## C54 TiSi2, Sn_{Si} defect, 25% Sn doping, -3% biaxial strain in the (010) plane
DFT-PBE results
electronic DOS in a window of about ±0.4 eV centered on the Fermi energy: 0.393 states/eV per atom

## orthorhombic TiTaC in No. 74
PBE+SOC results
electronic DOS in a window of about ±0.4 eV centered on the Fermi energy: 0.620 states/eV per atom

## rhombohedral TaNbC2 in No. 166, Cr_{Nb} defect, site fraction 1/7
DFT (LDA) results
electronic DOS in a window of about ±0.4 eV centered on the Fermi energy: 0.361 states/eV per atom

## rhombohedral Si2CGe in No. 160
PW91 results
electronic DOS in a window of about ±0.4 eV centered on the Fermi energy: 0.267 states/eV per atom

## Ti3W3Al2C4 in P-3m1, Hf substituting for W (3-fold site), 16.7% Hf
DFT-PBE results
electronic DOS in a window of about ±0.4 eV centered on the Fermi energy: 0.384 states/eV per atom

## trigonal Co2Cu in No. 164, Fe_{Co} defect (site 1 of 4), 12.5% Fe doping
DFT-r2SCAN results
electronic DOS in a window of about ±0.4 eV centered on the Fermi energy: 0.658 states/eV per atom
spin polarisation in the vicinity of the Fermi level: -59.30 %
total spin magnetic moment of the cell: 15.25 μ_B
highest spin magnetic moment among all atomic sites: 2.816 μ_B

## monoclinic HfNbIr2O8 in No. 12, N_{O} defect (next to 1 Hf and 2 Ir), 12.5% N doping
vdW-DF2 results
remark: doubtful: the average over energy may be far from the value at the Fermi level itself, and can even change the other way
electronic DOS in a window of about ±0.4 eV centered on the Fermi energy: 0.210 states/eV per atom

## tetragonal Hf2CN in No. 123, O_{N} defect, site fraction 1/8
DFT-PBE results
electronic DOS in a window of about ±0.4 eV centered on the Fermi energy: 0.230 states/eV per atom

## monoclinic Ti6CN5 in No. 10
DFT-r2SCAN results
electronic DOS in a window of about ±0.4 eV centered on the Fermi energy: 0.381 states/eV per atom

## ThNi2 in Fd-3m, neutral Th vacancy, 24-atom cell
DFT-r2SCAN results
electronic DOS in a window of about ±0.4 eV centered on the Fermi energy: 0.708 states/eV per atom

## orthorhombic Si3C in No. 44
DFT-PBEsol results
electronic DOS in a window of about ±0.4 eV centered on the Fermi energy: 0.170 states/eV per atom
VRH shear modulus G: 73.12 GPa
Young's modulus (Voigt–Reuss–Hill average): 185.1 GPa
mixing energy relative to Si and C in the P63/mmc structure: 122.9 meV per atom
Poisson's ratio (Voigt–Reuss–Hill average): 0.266
hardness (Vickers, empirical estimate): 11.04 GPa

## L12 MnZn3, H_{i}^× defect, supercell size: 32 atoms
vdW-DF-C09 results
remark: not the ground state
electronic DOS in a window of about ±0.4 eV centered on the Fermi energy: 0.526 states/eV per atom
spin polarisation in the vicinity of the Fermi level: -21.82 %
total spin magnetic moment of the cell: 20.83 μ_B
highest spin magnetic moment among all atomic sites: 2.846 μ_B

## hexagonal PdTe, V_{Pd}^× defect, supercell size: 32 atoms
DFT-PBE results
electronic DOS in a window of about ±0.4 eV centered on the Fermi energy: 0.517 states/eV per atom

## Re7B3 in P63mc
DFT-PBE results
electronic DOS in a window of about ±0.4 eV centered on the Fermi energy: 0.529 states/eV per atom

## monoclinic Hf2Ti4C3N3 in No. 8, V_{Hf}^× defect (next to 2 C and 4 N), supercell size: 36 atoms
DFT-r2SCAN results
electronic DOS in a window of about ±0.4 eV centered on the Fermi energy: 0.229 states/eV per atom

## Mo3ReS8, free-standing 2D crystal
DFT-PBE results
electronic DOS in a window of about ±0.4 eV centered on the Fermi energy: 0.298 states/eV per atom